compound & space group & system & method & remark & result \\
\hline
Ru(dmpd)2 adsorbed on Ru(10-15) precovered with 5.9 CO per nm² & - & 1.69 nm² cell, dmpd: 2,4-dimethylpentadienyl & rev-vdW-DF2 & - & adsorbate net charge from Bader charge analysis -0.18 e; work function shift upon adsorption -1.53 eV; harmonic ν$_{max}$ of the adsorbate 3070 cm^-1 \\
ordered In$_{0.25}$Al$_{0.75}$As & No. 215 & lead at the indium position ($\mathrm{Pb_{In}}$), an ordered alloy & HSE06 hybrid DFT & this method missed its lab check on levels & zero-phonon line energy E$_{ZPL}$ for capture of a hole by the defect with charge 0 1.52 eV; E$_{rel}$ (h⁺ capture at q = 0) 0.21 eV; mean phonon energy of the q → q + 1 hole-capture transition with q = 0 29 meV; lower bound on the Huang–Rhys factor S for hole capture in charge state 0 7.2; classical energy barrier for hole capture by multiphonon emission at charge 0 2.06 eV; PL peak position for radiative hole capture by the 0 charge state 1.31 eV \\
second transition state in the aqueous oxidation of the Ge-Ge bond of GeH2(OH)-GeH3 (a cluster model of germanium) by ClO⁻ & - & 3 further explicit waters, etchant at 1 mol/L, multistep oxidation; at this point: Ge-O forms, Ge-Ge breaks and O-Cl breaks & ωB97M-V/SMD//B3LYP-D4 & - & WBI of the Ge–Ge bond to the leaving group 0.68; intrinsic atomic orbital (IAO) charge on the Ge center 0.80 e; IAO charge on the leaving Ge 0.27 e \\
bare InP(110) & - & reaction Ga(C2H5)3(g) → Ga(C2H5)2* + C2H5* (dissociative adsorption; Ga(C2H5)2 goes to the P atom and C2H5 to the In atom) at two bonded surface atoms (bare In and bare P), 1.47 nm² cell & r2SCAN+rVV10 & so low a frequency is only rough & lower limit for the imaginary reaction-coordinate frequency of the activated complex 49 cm^-1 \\
capacitor at V = 0 (film: wurtzite ZnO (0001), both electrodes: IrO$_{2}$ (101) with O termination) & - & 8 cation planes thick, rutile IrO2 strained to fit the film, abrupt single-domain model & r2SCAN+rVV10 & the same calculation in HSE06 missed its lab check; sensitive to spin; a band edge is near the Fermi level in r2SCAN+rVV10, so carriers may spill into the film & electron Schottky barrier height with polarization pointing away from the interface 0.75 eV; electron SBH at the interface on the head side of the polarization vector -0.01 eV; Φ$_{p}$ (P pointing away from the interface) 0.45 eV; p-type SBH (polarization into the interface) 1.20 eV \\
zircon-type ZrSiO$_{4}$ & - & fluorine at the oxygen position adjacent to phosphorus at the silicon position ($\mathrm{F_{O}}$–$\mathrm{P_{Si}}$), charge -1, spin 1/2, about C1 symmetry, nucleus: O with 1 Si at 1.62 Å and 2 Zr at 2.21 to 2.24 Å, 5.65 Å from the atom with the most spin & PBEsol on HSE06 geometries & this charge is never the stable one & isotropic part of the ¹⁷O hyperfine tensor -6.92 MHz; anisotropic ¹⁷O hyperfine coupling constant b (A∥ = a + 2b) -0.62 MHz; Voronoi atomic spin population ρ 0.010 electrons \\
lateral Cu diffusion within the coincidence-lattice interface of Al(111) on N-terminated TiN(111) & - & matched at 13:12 surface cells, rotated by 16.1°, TiN strained by -1.7% and -1.7% & RPBE & the same calculation in r2SCAN missed its lab check; an idealized interface; the clean interface may be only metastable & E(substitutional Cu) − E(most stable Cu state there) 0.00 eV; energy of the Cu_Al–v_Al pair above the most favourable Cu configuration there 0.33 eV; ΔE$_{int}$ for Cu (interstitial or interstitialcy, relative to the most stable Cu state there) 0.84 eV \\
formation of Rh(acac)* and O* from RhO(acac)* on the Rh(100) facet & - & acac: acetylacetonate & rev-vdW-DF2 & - & length of the breaking Rh-O bond in the transition state 2.48 Å; abs(ν$_{imag}$) at the TS, rigid slab 135 cm^-1; q$_{ads}$(TS), net Bader charge -1.16 e; ZPE correction to E$_{a}$,fwd -0.05 eV \\
AlN (0001) face with adsorbed fluorine (F/top-layer Al atomic ratio = 0.75) & - & surface Al atom (bonded to 3 N and F; 1.8 Å below the adsorbate-free surface's top heavy atom) beside intact adsorbed TiCl4, coverage 1.00 per nm² & r2SCAN ΔSCF on r2SCAN+rVV10 geometries & its lab check passed, but had no case like this; the slab has an unscreened polarization field; the slab's own field lowers the top's lines by roughly 0.55 eV against the substrate's; its calibration, in a metal, may not carry over; a bond of the surface opens & Al 2p3/2 binding energy (referenced to the vacuum level of the adsorbate-free surface, calibrated to one measured line) 80.91 eV \\
Mo vacancy near the interface of amorphous HfO$_{2}$ on monolayer MoS$_{2}$ & - & 3.0 Å into the monolayer MoS2 from interface 1, at a site bonded to 6 S & HSE06+D3(BJ) & one site in one model; a metastable level; the carrier is trapped on other atoms nearby; not converged with the cell's size; this method missed its lab check & (-1/-2) charge transition level above the VBM of monolayer MoS$_{2}$ 1.47 eV; thermodynamic (-1/-2) charge-state transition level below the CB minimum of single-layer MoS$_{2}$ 0.65 eV; E$_{t}$ − E$_{v}$ (-1/-2), a-HfO$_{2}$ 2.29 eV; thermodynamic transition level (-1/-2), energy below the conduction band minimum of amorphous HfO$_{2}$ 3.27 eV \\
hexagonal La$_{2}$O$_{3}$, clean (0001) surface & - & etch step *OH + *OH → *O + H2O(g) (H2O forming from OH and a neighbouring OH; once the site has reacted with 2 HCl), 1.20 nm² cell & HSE06-D3(BJ)//r2SCAN+rVV10 & the initial surface may have a lower form & calculated band gap of the thin slab before the reaction step, including surface states 5.04 eV; slab HOMO energy vs. vacuum before the reaction step -6.57 eV; lowest unoccupied orbital energy of the initial slab on the absolute vacuum scale -1.53 eV \\
shorted metal-ferroelectric-metal structure of Pca2_1 Hf$_{0.5}$Zr$_{0.5}$O$_{2}$(001) with N-terminated TiN(111) as top and bottom electrodes & - & 8 cation planes thick, ordered alloy, rock-salt TiN strained to fit the film, abrupt single-domain model, polarization counted from cubic fluorite, with 1/2 O removed for each outermost cation at its top interface, polarized away from the top interface, at the interface that the polarization points toward & r2SCAN+rVV10 & not checked against measurements; the film reconstructed here & number of contacts per unit area between film O and electrode Ti atoms 1.3 per nm²; length of the shortest contact between oxygen in the film and titanium in the electrode 2.00 Å; mean contact distance d(O_film–Ti_electrode) 2.00 Å; number of contacts per unit area between film Hf and electrode N atoms 6.3 per nm²; length of the shortest contact between hafnium in the film and nitrogen in the electrode 2.25 Å; mean contact distance d(Hf_film–N_electrode) 2.54 Å \\
diamond-cubic Ge & No. 227 & nitrogen substitutional adjacent to a monovacancy ($\mathrm{N_{Ge}}$–$\mathrm{v_{Ge}}$), in its lowest form at each charge & HSE06 hybrid DFT & the spin is unsure & (0/-) charge transition level above the VBM 0.18 eV; pressure derivative of the (0/-1) level position above the valence-band maximum 3 meV/GPa; pressure coefficient of E$_{C}$ − ε(0/-1) 49 meV/GPa \\
CuAl$_{2}$ & No. 140 & Ti_Al-N_i pair, θ phase structure, 96-site supercell & RPBE on rescaled r2SCAN geometries & not checked against measurements; may not be converged with the k-mesh & binding energy of the lowest-energy configuration found (positive = attractive) 0.093 eV \\
BH3 adsorbed on Mo(321) precovered with 1.8 acac per nm² & - & 1.67 nm² cell, acac: acetylacetonate & r2SCAN+rVV10//rev-vdW-DF2 & the same calculation in rev-vdW-DF2 missed its lab check on clean surfaces; the layer has a lower arrangement that the search missed; the clean surface's cell may differ in width & shift in adsorption energy vs. the clean surface (positive if weaker) -0.15 eV \\
cubic GaAs & - & magnesium at the gallium position adjacent to nitrogen at the arsenic position ($\mathrm{Mg_{Ga}}$–$\mathrm{N_{As}}$), charge -1, C3v symmetry, atom: the defect's Mg, with 1 N and 3 As as neighbours & r2SCAN meta-GGA & - & on-site force constant along the stiffest axis (all other atoms fixed) 8.29 eV/Å²; self-force constant along the middle principal axis with the rest of the lattice frozen 5.63 eV/Å²; smallest eigenvalue of the on-site force-constant matrix with all other atoms held fixed 5.61 eV/Å² \\
Bi$_{3}$SbTe$_{6}$ & No. 166 & boron at the tellurium position ($\mathrm{B_{Te}}$), an ordered alloy, on the 3a site with 6 Bi neighbours at a mean 3.26 Å & HSE06 hybrid DFT & spin-orbit coupling matters here, and is left out; an unsure finite-size correction; this method missed its lab check & (5+/+) charge transition level above the VBM 0.38 eV; (5+/+) charge transition level below the CBM 0.34 eV \\
free-standing α-Ga$_{2}$O$_{3}$ in the corundum structure (R$\bar{3}$c, (10$\bar{1}$0) slab, thickness = 10 cation layers) & - & indexed on a 5.0 × 5.0 × 13.4 Å cell, with 3 H2O taken up on each face per 67 Å² cell & r2SCAN+rVV10 & not checked against measurements & mean bond length of surface oxygen with 2 cation neighbours 1.83 Å; mean net Bader charge of surface O coordinated to 2 metal atoms -1.23 e; mean bond length of surface oxygen with 3 cation neighbours 1.95 Å; mean net Bader charge of surface O coordinated to 3 metal atoms -1.29 e; average bond length of surface OH bonded to 1 metal atom 1.90 Å; avg. OH Bader charge (at the surface, bound to 1 cation) -0.68 e \\
alpha-Al2O3 & R-3c & N on O's site next to interstitial Cu, charge +2, spin 1, about C1 symmetry, nucleus: Al with 5 O at 1.81 to 2.03 Å, 1 N at 1.95 Å and 1 Cu at 2.26 Å, 2.26 Å from the atom with the most spin & r2SCAN on HSE06 geometries & the isotropic part lacks core polarization & isotropic hyperfine parameter a for ²⁷Al -5.03 MHz; ²⁷Al anisotropic hyperfine constant b (A∥ = a + 2b) 0.88 MHz \\
SiOₓ (amorphous, x = 1.5, cell formula Si$_{44}$O$_{66}$) & - & reaction Si-Si + HCl → Si-Cl + H-Si of one molecule with one Si-Si bond, at one 2.3 Å bond picked for a low transition state, with the attacked Si bonded to 2 O and 2 Si, and the leaving Si to 3 O and 1 Si at angles of 107°, 108° and 116° to the bond, at the transition state & r2SCAN+rVV10 & the glass is a bond-switching model; other bonds change too & Bader charge on the attacked Si atom 1.92 e; Bader effective charge of the departing Si atom 2.92 e; partial charge (Bader) on the molecule's Cl -0.56 e; atoms-in-molecules (AIM) net charge of the transferred hydrogen -0.54 e \\
amorphous In-Ga-Zn oxide (In:Ga:Zn = 2:1:2) & - & Ga atom (bonded to 4 O; to 5 O without the defect; 2.06 Å from the defect) at an O vacancy (charge +2; the missing O was bonded to 2 In, 1 Ga and 1 Zn; nearest metals Ga at 2.1 Å, Zn at 2.4 Å, In at 2.4 Å, In at 2.7 Å and Ga at 3.0 Å) & LAK on r2SCAN geometries & such values missed their lab check; a learned potential made the glass; includes a lasting rearrangement of the glass & C_Q(⁷¹Ga) -21.1 MHz \\
SnS-type single-layer PbSnSSe (top sublayer Sn + Se, bottom sublayer Pb + S) & - & relaxed from a polar start & DFT-LDA & not checked against measurements; it has no polar well & lattice period along the armchair axis 4.163 Å; lattice parameter (zigzag) 4.164 Å; thickness measured from the bottom atomic plane to the top atomic plane 2.74 Å; in-plane polar displacement of the cations along the armchair (AC) direction -0.002 Å; ΔV (vacuum above minus vacuum below) -0.610 V \\
non-polar orthorhombic (Pbcn) Hf0.5Zr0.5O2 with Sc on 6.25% of the cation sites and H on 3.12% of the anion sites & - & stress-free, one quasi-random Hf15Zr15Sc2O62H2 cell & r2SCAN+rVV10 & - & ECN(O) 2.9; mean O bond length 2.084 Å; ECN(H) 3.0; mean H bond length 2.184 Å \\
monoclinic ZrO$_{2}$ & No. 14 & niobium at the zirconium position ($\mathrm{Nb_{Zr}}$), charge 0, spin 1/2, about C1 symmetry, nucleus: Nb with 7 O at 2.00 to 2.27 Å, part of the defect and with the most spin & r2SCAN on HSE06 geometries & transition-metal guests' couplings missed their lab check; the orbital term is left out, and may be large; in a test radical the isotropic part was over 25% off the all-electron value & dipolar ⁹³Nb hyperfine coupling T (A∥ = A$_{iso}$ + 2T) 100 MHz \\